Formula	Space group	System	Theory	Result
RuTl2Cl2Br4	No. 12	-2.25% biaxial strain in the (010) plane	GGA-PBEsol	density of states N(E) averaged over approximately E_F ± 0.2 eV 0.536 states/eV per atom; spin polarisation in the vicinity of the Fermi level -84.76 %; maximum atom-resolved spin moment 1.266 μB; strain-induced change in total energy 2.745 meV atom⁻¹; average in-plane stress (tensile positive) -0.674 GPa
Au6In2Ge	C2/m	on the lattice of Au6In2Ag	GGA-PBEsol	density of states N(E) averaged over approximately E_F ± 0.2 eV 0.357 states/eV per atom